{"compound": "Sn₂S₃Te", "space_group": "Pm, monoclinic", "system": "in the W₂S₃Te lattice", "method": "HISS+SOC", "computed band gap [eV]": 0.00}
{"compound": "Hf₂TiZr₆Ag₃", "space_group": "Cmmm, orthorhombic", "system": "ε_biax = +3% in the (001) plane, all other strains zero", "method": "r2SCAN+SOC", "computed band gap [eV]": 0.00}
{"compound": "WMo₃N₄", "space_group": "Pmm2, orthorhombic", "method": "MACE-MPA-0 (machine-learned potential)", "cell volume per atom [Å³ per atom]": 9.9}
{"compound": "MgCdZn₂Te₄", "space_group": "P-42m, tetragonal", "method": "DFT (r2SCAN)", "conduction-band effective mass [m0]": 0.13}
{"compound": "SrLu₂S₂H₄", "space_group": "I4/mmm, tetragonal", "system": "uniaxial strain ∥ [100]: +0.5%", "method": "DFT (r2SCAN)", "lowest zone-center optical phonon frequency (negative if imaginary) [1/cm]": 70.52}
{"compound": "Si₇C₅", "space_group": "P31m, trigonal", "method": "DFT (LDA)", "bulk modulus B_0 [GPa]": 192}
{"compound": "TaPt₆Si₄", "space_group": "P-6m2, hexagonal", "method": "optB88-vdW", "DOS near E_F (about ±0.4 eV) [states/eV per atom]": 0.471}
{"compound": "Mn2FeIn", "space_group": "P4/mmm", "method": "BEEF-vdW", "remark": "doubtful: it relaxed to a cell whose proportions differ from the given one's by over 8%", "lowest zone-center optical phonon frequency (negative if imaginary) [1/cm]": 116.2}
{"compound": "Cd₃HgSe₂Te₂", "space_group": "P3m1, trigonal", "method": "CAM-B3LYP", "computed band gap [eV]": 2.85}
{"compound": "SrZn₂GaGe", "space_group": "Imm2, orthorhombic", "method": "r2SCAN+rVV10", "remark": "doubtful: it includes the strain energy of another functional's geometry", "ΔE_f [eV atom⁻¹]": -0.43}
{"compound": "CaZnAg₄", "space_group": "F-43m, cubic", "method": "hybrid DFT (HSE06)", "computed band gap [eV]": 0.00}
{"compound": "Hf₃As₄", "space_group": "I-43d, cubic", "method": "PET-OMat-S (machine-learned potential)", "arithmetic mean of the Voigt and Reuss shear moduli [GPa]": 50.34, "VRH Young's modulus [GPa]": 132.5, "stiffness matrix element C11 [GPa]": 198.8, "stiffness matrix element C12 [GPa]": 80.77, "stiffness matrix element C44 [GPa]": 45.26, "Voigt-Reuss-Hill Poisson ratio ν_VRH": 0.316}
{"compound": "LiPdAu6", "space_group": "I4/mmm", "method": "PET-OMat-S (machine-learned potential)", "lowest zone-center optical phonon frequency (negative if imaginary) [1/cm]": 52.47}
{"compound": "B₃As₂Sb", "space_group": "Imm2, orthorhombic", "system": "uniaxial strain ∥ [010]: -1.5%", "method": "MACE-MPA-0 (machine-learned potential)", "cell volume per atom [Å³ per atom]": 15.2}
{"compound": "Hf₂MoCN₂", "space_group": "Imm2, orthorhombic", "method": "DFT-PBEsol", "bulk modulus B_0 [GPa]": 276}
{"compound": "Sc₃S₂", "space_group": "R-3m, rhombohedral", "system": "uniaxial strain ∥ [0001]: +2.4%", "method": "HISS", "computed band gap [eV]": 0.00}